crystal, symmetry, system, theory, remark, result
ZrTa2NbN4 (11-20), No. 187, 7.5 Å thick film, HISS, doubtful: it includes the strain energy of another functional's geometry, γ_surf 2.80 J/m^2
Zr2Ti3NbN6, No. 6, "neutral vacant titanium site (Vac_Ti) (site 3 of 3), 24-site supercell, all Δμ = 0 relative to the elemental phases", PET-OMat-S (machine-learned potential), -, defect formation enthalpy ΔHf 3.25 eV